Computed values

Task: estimate the r2SCAN result for GeSiO4 [Cmmm, orthorhombic] (remark: without LO-TO splitting).
Answer: ω_max(Γ) 906 cm^-1